{"formula": "ZrMoSi", "sg": "Pnma, no. 62", "xc": "r2SCAN", "equilibrium crystal shape (ECS) elongation": 1.01, "flatness of the Wulff polyhedron": 1.03, "Wulff area fraction of the main facet family [%]": 31.2, "⟨γ⟩_Wulff [J/m²]": 2.37, "formation energy of a 5 nm nanoparticle [eV per atom]": -0.446, "equilibrium crystal shape (ECS) sphericity Ψ": 0.95}
{"formula": "Ni2VAl", "sg": "Fm-3m", "xc": "PBEsol", "average energy of a set of vacancies [eV]": 1.27}
{"formula": "Pd2Sb", "sg": "I4/mmm, no. 139", "xc": "r2SCAN", "net magnetic moment μ [μ_B/atom]": 0.0}
{"formula": "RuIr2", "sg": "Immm, no. 71", "xc": "r2SCAN", "average volume per atom [Å3/atom]": 14}
{"formula": "Zr2Se", "sg": "P6_3/mmc, no. 194", "xc": "r2SCAN+rVV10", "net magnetic moment μ [μ_B/atom]": 0.0}
{"formula": "LiYS2", "sg": "R-3m, no. 166", "xc": "r2SCAN+rVV10", "G [GPa]": 33, "Young's modulus E [GPa]": 83}
{"formula": "ZrTiMo", "sg": "Imma", "xc": "r2SCAN", "formation energy per atom [eV per atom]": -0.1}
{"formula": "HfTaN3", "sg": "Pnma, no. 62", "case": "tellurium on the hafnium site", "xc": "the study of a defect (r2SCAN, against HSE06's band edges)", "E_form (mid-gap Fermi level, growth conditions favoring the defect) [eV]": 5.62, "mid-gap defect formation energy minimised over sites and allowed chemical potentials [eV]": 5.62}